Computed values

formula & symmetry & system & functional & remark & result \\
\hline
Ag at the Σ9 (114)[1-10] symmetric tilt grain boundary in fcc Cu & - & solute coverage 0.92 atoms/nm² & RPBE & the same calculation in r2SCAN missed its lab check; a lower structure may exist & minimum segregation energy over all sites, relative to the most stable bulk Cu site (negative if bound) -0.41 eV \\
a-InGaZnO4 model prepared by cooling at 3 K/ps & - & Ga atom (bonded to 4 O; 3.73 Å from the defect) at interstitial H (charge +1; as a hydroxyl; nearest metals Ga at 2.2 Å, Zn at 2.4 Å, Zn at 2.4 Å, Zn at 2.5 Å and In at 2.7 Å) & r2SCAN meta-GGA & not checked against measurements; a learned potential made the glass; without the cell's charged background, about 0.2 eV higher per unit of positive charge; with the core hole its sign may differ & initial-state gallium 1s core-electron binding energy minus its mean value in the film without defects 0.22 eV; initial-state ΔBE(Ga 1s) vs. the same atom without the defect 0.12 eV \\
rock-salt MgO & - & Tc dopant on a Mg site (TcMg), charge +3, spin 1, about D4h symmetry, nucleus: O with 1 Tc at 2.01 Å and 5 Mg at 2.16 to 2.28 Å, 2.01 Å from the atom with the most spin, mean of 2 alike & DD-PBE0 on HSE06 geometries & - & isotropic ¹⁷O hyperfine constant A_iso -3.76 MHz; ¹⁷O anisotropic HFCC A_aniso (A∥ = A_iso + 2A_aniso) 4.74 MHz; C_Q(¹⁷O) -3.56 MHz; N↑ − N↓ in the atom's Voronoi cell 0.100 electrons \\
zinc-blende GaP & - & S dopant on a P site neighboring a N dopant on a P site (SP–NP), charge 0, spin 1/2, about Cs symmetry, nucleus: P with 4 Ga at 2.35 to 2.43 Å, 2.43 Å from the atom with the most spin, mean of 2 alike & DD-PBE0 on HSE06 geometries & this charge is never the stable one & N↑ − N↓ in the atom's Voronoi cell 0.044 electrons \\
amorphous In-Zn oxide (In:Zn = 1:2) & - & Zn atom (bonded to 4 O; 3.32 Å from the defect) at interstitial H (charge -1; as H on metal; nearest metals In at 1.9 Å, In at 2.0 Å, Zn at 2.8 Å, In at 2.9 Å and Zn at 3.1 Å) & HSE06 on r2SCAN geometries & such values missed their lab check; a learned potential made the glass; usually not the lowest form at this charge & electric quadrupole interaction constant C_Q(⁶⁷Zn) -21.2 MHz \\
β-ZrF4(-111) & - & ligand transfer F* + GaCl3 → Cl* + GaFCl2, which hands Cl to a top Zr atom (originally bonded to 6 F), 1.80 nm² cell & r2SCAN+rVV10 & - & Bader atomic charge of the reacting zirconium atom in the transition-state structure 2.83 e; Bader atomic charge of the reacting fluorine atom in the transition-state structure -0.74 e; Bader atomic charge of the reacting gallium atom in the transition-state structure 1.82 e; Bader atomic charge of the reacting chlorine atom in the transition-state structure -0.62 e \\
As vacancy in the interfacial region of pseudomorphic In0.5Al0.5As on In0.5Ga0.5As(001) & - & at a depth of 2.2 Å in the In0.5Al0.5As from interface 1, with 2 Al + 2 In as nearest neighbors & TASK & one site in one model; one charge is only metastable; the defect moves or rebonds away from this site; not converged with the cell's size; the same calculation in HSE06 missed its lab check & trap energy E_T − E_V for the -1/-3 transition, with respect to the In0.5Ga0.5As valence band 1.22 eV \\
AlHCl2* → AlHCl* + Cl* step on a η2-CuAl(001) slab with Al/Cu termination, Miller indices referred to axes b < c < a & - & - & rev-vdW-DF2 & this method puts whole depositions too far uphill & Δ_rE for separately adsorbed species 0.07 eV \\
wurtzite AlN & P63mc & Si on Al's site next to interstitial N, charge +1, spin 1/2, about Cs symmetry & r2SCAN on HSE06 geometries & - & total spin-up minus spin-down population of the Al atoms 0.05 electrons; total spin-up minus spin-down population of the N atoms 0.94 electrons; total spin-up minus spin-down population of the Si atoms 0.01 electrons \\
a-LaAlO3 & - & reaction Al-O + H2 → Al-H + H-O of one molecule with one Al-O bond, lowest of all such bonds tested & r2SCAN on r2SCAN+rVV10 geometries & barely checked against measurements; a learned potential made the glass; probably about 0.2 eV too low, to judge by coupled cluster on molecules; the search is unsure in glasses with a metal; the molecule may have easier ways to react; the attacked bond doesn't fully break & reaction barrier measured from the free molecule and the empty glass 1.00 eV \\
(001) face of silicon (2×1 structure, rest of the surface covered with H) & - & band of the Si-Cl stretch of Cl bonded to Si (one mode per cell) at the reacting site before the step Cl* + H* → HCl(g) (with both atoms from the first of two neighbouring top atoms that aren't dimerised (SiH-Cl and SiH-H); each site atom also has an outer H), slab model with a cell area of 2.4 nm² & DFT (PBEsol) & - & mean length of the bonds involved in the stretch 2.078 angstrom \\
Ru2Al3 & I4/mmm, #139 & isolated 1.26 nm thick (101) slab, 21 atomic layers, symmetric Al termination, as-cut d_12 = 0.58 Å to the subsurface Al layer & PBEsol + non-self-consistent spin-orbit coupling on rescaled r2SCAN geometries & - & g(E_F), electronic density of states per atom at the Fermi level 0.342 states/(eV atom) \\
Dy-doped zinc-blende AlN (25% of cations replaced) & - & zero external stress, random alloy modelled by one Al36Dy12N48 SQS & DFT (PBEsol) & not checked against measurements & relative energy with respect to the wurtzite phase 103.9 meV per formula unit \\
pristine β-Si3N4(10-10) & - & surface Si atom (bonded to 3 N, and to O of the adsorbate; 0.3 Å above the adsorbate-free surface's top heavy atom) beside intact adsorbed EtOH, at a coverage of 0.76/nm² & r2SCAN+rVV10 & a bond of the surface opens & smallest bonded Si–N distance 1.66 angstrom; max. Si-N bond distance 1.68 angstrom; silicon–oxygen bond distance to the adsorbate 1.80 angstrom \\
GeO2 film on the Ge(001) substrate & - & Ge dangling bond (backed by two Ge and one O) with added F (charge 0; 0.1 Å into the Ge from the interface; nearest its centre are F at 0.9 Å, Ge at 0.9 Å and O at 2.1 Å) in a stack & PBEsol on HSE06 geometries & atoms' shifts narrowly missed their lab check; one small model of the interface & initial-state Ge 2p binding energy shift due to the defect, for a single atom 4.1 Å from the defect centre -0.09 eV; initial-state Ge 2p binding energy shift due to the defect, for a single atom 4.4 Å from the defect centre 0.03 eV; initial-state O 1s binding energy shift due to the defect, for a single atom 4.4 Å from the defect centre -0.10 eV; initial-state Ge 2p binding energy shift due to the defect, for a single atom 4.6 Å from the defect centre 0.04 eV; initial-state O 1s binding energy shift due to the defect, for a single atom 4.6 Å from the defect centre -0.03 eV \\
4H-SiC & P63mc, #186 & Ag dopant on a Si site (AgSi), 4H polytype, charge 0, spin 3/2, on the hexagonal site of Si, about C3v symmetry, nucleus: Si with 4 C at 1.88 to 1.89 Å, 6.18 Å from the atom with the most spin, mean of 3 alike & PBEsol on HSE06 geometries & - & N↑ − N↓ in the atom's Voronoi cell 0.005 electrons \\
amorphous In-Ga-O with In:Ga = 1:5 & - & Ga atom (neighbours O at 1.78, 1.83 and 1.90 Å; nearest metal Ga at 3.19 Å; 1.88 Å from the defect) at an O vacancy (charge +1; the missing O was bonded to 3 Ga; nearest metals Ga at 1.9 Å, Ga at 2.0 Å, Ga at 2.4 Å, Ga at 2.9 Å and In at 3.7 Å) & r2SCAN meta-GGA & not checked against measurements; a learned potential made the glass; this method's Ga and In couplings were 30 to 70% too small in two measured radicals; the isotropic part lacks core polarization; this form is never the stable one in HSE06 & Ga-69 isotropic HFCC 637 MHz; gallium-69 principal hyperfine value of least magnitude 597 MHz; ⁶⁹Ga hyperfine tensor eigenvalue of second-largest magnitude 600 MHz; principal ⁶⁹Ga HFCC (largest in magnitude) 714 MHz \\
amorphous In-Ga-Zn oxide (In:Ga:Zn = 4:2:3) & - & In atom (bonded to 5 O; 2.58 Å from the defect) at an O vacancy with one H 2.2 Å away (charge -1; as H on metal; the missing O was bonded to 1 In, 1 Ga and 2 Zn; the metals nearest to the vacant site are Zn at 1.4 Å, Ga at 1.5 Å, Zn at 2.0 Å, In at 2.4 Å and Zn at 3.4 Å) & LAK on r2SCAN geometries & such values missed their lab check, which had only other elements; a learned potential made the glass; it may ionize in a larger cell; metals trap two of the electrons, and in HSE06 such forms are almost never as stable as charge +1 & ¹¹⁵In NQCC (C_Q) -160 MHz \\
gaseous GeMe2(SiH3) & - & name: dimethyl(silyl)germanium & G0W0@ωB97X-D3(BJ)//ωB97X-D3(BJ) & not checked against measurements & ionization energy of occupied level 7, counted from the highest, degenerate levels grouped 14.4 eV; ionization energy of occupied level 8, counted from the highest, degenerate levels grouped 15.3 eV; ionization energy of occupied level 9, counted from the highest, degenerate levels grouped 15.8 eV; ionization energy of occupied level 10, counted from the highest, degenerate levels grouped 18.1 eV; ionization energy of occupied level 11, counted from the highest, degenerate levels grouped 22.1 eV; ionization energy of occupied level 12, counted from the highest, degenerate levels grouped 22.7 eV \\
splitting of CH2NH2* into CH2* + NH2* on the mixed silicon/titanium-terminated Ti5Si3(0001) surface & - & - & r2SCAN+rVV10//rev-vdW-DF2 & not checked against measurements; run without spin, with rev-vdW-DF2's change with spin added; the program warned about an electronic state & Δ_rE for separately adsorbed species -0.85 eV \\
Si0.5Ge0.5(100)-(2×1), with one H on each dimer atom & - & etch step H(g) → H (on its neighbour Si), with the surface's Ge-Si parted (the first reaction of H• near the Ge-Si back bond of (*Si)2GeH2; once the site has reacted with 1 H2), near the site: one Si atom starts bonded to Si at 2.36, Ge at 2.38, Ge at 2.39, Ge at 2.40 Å, 1.22 nm² cell & r2SCAN+rVV10 & not checked against measurements; one random arrangement of the alloy & reaction energy relative to the separated reactants -1.02 eV \\
2H-stacked WSe2 (P63/mmc) in which sulfur substitutes for 1% of the selenium atoms (impurity density 3.2×10²⁰ cm⁻³) & - & bulk layered host at its undoped r2SCAN+rVV10 lattice constants, regularly spaced neutral dopants, without spin-orbit effects & LAK on r2SCAN+rVV10 geometries & the same calculation in HSE06 missed its lab check & calculated change in the gap between the host-like VBM and CBM on doping 0.000 eV \\
amorphous In-Ga-Zn oxide (In:Ga:Zn = 1:3:6) & - & O atom (bonded to 1 In, 1 Ga and 2 Zn at 1.85 to 2.30 Å), defect-free, quenched sample 7 & HSE06 on r2SCAN geometries & such values missed their lab check; a learned potential made the glass & ¹⁷O quadrupolar coupling constant C_Q -4.21 MHz \\
SiH3Cl on Si-terminated C54 TiSi2(111) with preadsorbed CH3CH(CH3)O (4.4 nm⁻²) & - & periodic surface cell of 1.36 square nanometres & r2SCAN+rVV10//rev-vdW-DF2 & the same calculation in rev-vdW-DF2 missed its lab check on clean surfaces; the surface itself rearranges; the layer rearranges into a lower form than its reference; an adsorbed state may be short-lived; the search may have missed a lower arrangement of the layer & adsorption energy E_ads (negative = bound) -0.21 eV \\
hydroxylated α-cristobalite SiO2(101) (single silanols, 4.9 OH/nm²) & - & surface O atom (bonded to Si, and to Mo of the adsorbate; 0.4 Å below the adsorbate-free surface's top heavy atom) beside the adsorbed product of the step O-H* + Mo(NMe2)4 → O-Mo(NMe2)3* + HNMe2, at a coverage of 0.61/nm² & PBEsol ΔSCF on r2SCAN+rVV10 geometries & its lab check passed, but had no case like this; the product may have lower forms & O 1s binding energy (referenced to the vacuum level of the adsorbate-free surface, calibrated to one measured line) 536.48 eV; binding energy offset of the oxygen 1s photoemission peak from the substrate's own peak -1.46 eV \\
Al on the Si site at the Pnma NiSi(010)/Ta-terminated WC-type TaN(0001) coincidence interface & - & Γ = 1/1.42 atoms/nm², 5:19 interface supercell, twisted by 7.4°, TaN lattice strained 3.5% and -3% & DFT (PBEsol) & the same calculation in r2SCAN missed its lab check; an idealized interface, with no sites tried inside the TaN; the conductor would break within itself first & Rice-Wang embrittlement energy per solute atom, signed negative for embrittlers and positive for cohesion enhancers, solute ending up on the TaN fracture surface 0.64 eV \\
unmodified niobium (110) & - & ordered monolayer of the carboxylic acid C5H10O2 (R-COOH → RCOO* + ½ H2, R = butyl), grafting density 4.34 molecules/nm², 1 per simulation cell & rev-vdW-DF2 & this kind of calculation missed its lab check; a carboxylate has bent over, and binds through its carbon too & SAM thickness (uncoated surface's top atom to molecules' top atom, H atoms excluded) 5.8 angstrom \\
Ar at the symmetric Σ7 [-111] tilt grain boundary on the (321) plane in bcc Mo & - & solute on the roomiest Mo site, 0.93 nm² of boundary per solute atom & r2SCAN meta-GGA & this method missed its lab check & solute binding energy relative to a substitutional site in bulk Mo, negative if bound -2.19 eV \\
slab model of the monoclinic Hf0.5Zr0.5O2 (-111) surface (P21/c, free-standing, 6 cation layers) & - & alternating Hf and Zr layers, bare, 2 Y and 1 V_O per 44 Å² cell with Y substituted for Hf, dopants in the outermost cation layer & r2SCAN+rVV10 & not checked against measurements & mean bond-vector displacement upon doping in cation plane 1 from the face nearest the dopants 0.45 angstrom; mean bond-vector displacement upon doping in cation plane 2 from the face nearest the dopants 0.08 angstrom; mean bond-vector displacement upon doping in cation plane 3 from the face nearest the dopants 0.02 angstrom; mean bond-vector displacement upon doping in cation plane 4 from the face nearest the dopants 0.01 angstrom; mean bond-vector displacement upon doping in cation plane 5 from the face nearest the dopants 0.00 angstrom; mean bond-vector displacement upon doping in cation plane 6 from the face nearest the dopants 0.00 angstrom \\
Ca and Hf co-doped wurtzite GaN (16.7% and 16.7% of cation sites, respectively) & - & film orientation (0001), -2% biaxial strain, single quasi-random Ga32Ca8Hf8N48 supercell, lowest unconstrained path located for switching 48 formula units & DFT (PBEsol) & not checked against measurements & energy barrier for polarization reversal 68.7 meV per formula unit \\
oxygen-deficient ferroelectric o-phase Hf0.5Zr0.5O2 (Pca2_1), uncompensated, O-site vacancy fraction 1.56% & - & Hf16Zr16O63 SQS (one configuration), (111) film strained biaxially by +2%, collective polarization reversal with role reversal of polar and spacer layers & r2SCAN+rVV10 & another path to the same state is lower & volume per cation at the transition state 35.68 Å3; calculated energy gap (at the transition state) 1.69 eV \\
Si occupying one C site near the interface between (0001)-oriented 4H-SiC and its Al2O3 overlayer & - & 4H-SiC (000-1) (C face) against Al2O3, interface 2, 0.5 Å deep on the 4H-SiC side, O_1Si_3 site & HISS & one site in one model; not converged with the cell's size; the same calculation in HSE06 missed its lab check & Fermi level above the 4H-SiC VBM at which charge states +2 and +1 have equal formation energy 0.32 eV; Fermi level above the 4H-SiC VBM at which charge states +1 and 0 have equal formation energy 0.66 eV \\